First-principles data

Formula, Symmetry, Theory, Remark, "Energy of mixing ΔE_mix (reference states: PbSn2HgSe4 and PbSn2ZnSe4, both in space group P2/m) [meV atom⁻¹]"
HgZnSn4Pb2Se8, C2/m, vdW-DF2, doubtful: it includes the strain energy of another functional's geometry, 1.997